With DFT-r2SCAN, we obtain for rhombohedral Ga13Ge2 in R-3m (remark: doubtful) a density of states within about 0.4 eV of the Fermi level of 0.247 states/eV per atom. With DFT-PBE, we obtain for hexagonal Bi3InSc2 in P-6m2 a formation energy of -0.32 eV per atom. Calculations on trigonal TiHfN2 in P3m1 (uniaxial [1-100] strain of +1%) with DFT-PBEsol yield a density of states within about 0.4 eV of the Fermi level of 0.348 states/eV per atom, an energy relative to the unstrained cell of 1.256 meV/atom and a uniaxial stress, positive in tension of 4.139 GPa. With PBE+D3(BJ), we obtain for trigonal ScGaO3 in P3m1 a formation energy of -2.65 eV per atom.